{"formula": "La3RuIn", "sg": "P-1, no. 2", "case": "99Ru Mössbauer spectrum", "xc": "r2SCAN meta-GGA", "ruthenium electric field gradient (V_zz) [×10²¹ V/m²]": -18.4}
{"formula": "Ir2ZrGe", "sg": "Cmcm, no. 63", "xc": "r2SCAN meta-GGA", "iridium electric field gradient (V_zz) [×10²¹ V/m²]": 17.6, "asymmetry parameter of the electric field gradient at Ir": 0.69, "size of the Ir NMR quadrupolar coupling C_Q [MHz]": 347, "Ir NQR frequency ν_NQR (highest line) [MHz]": 186}
{"formula": "La6Al2C", "sg": "Fm-3m", "xc": "r2SCAN meta-GGA", "lanthanum electric field gradient (V_zz) [×10²¹ V/m²]": -0.66, "asymmetry parameter of the electric field gradient at La": 0.07, "size of the La NMR quadrupolar coupling C_Q [MHz]": 3.30, "La NQR frequency ν_NQR (highest line) [MHz]": 0.706, "carbon electric field gradient (V_zz) [×10²¹ V/m²]": -0.02}
{"formula": "ordered AgHg0.5Cd0.5F4", "sg": "F222, no. 22", "xc": "r2SCAN meta-GGA", "mercury electric field gradient (V_zz) [×10²¹ V/m²]": 4.08, "asymmetry parameter of the electric field gradient at Hg": 0.66, "size of the Hg NMR quadrupolar coupling C_Q [MHz]": 38.2, "Hg NQR frequency ν_NQR (highest line) [MHz]": 20.4}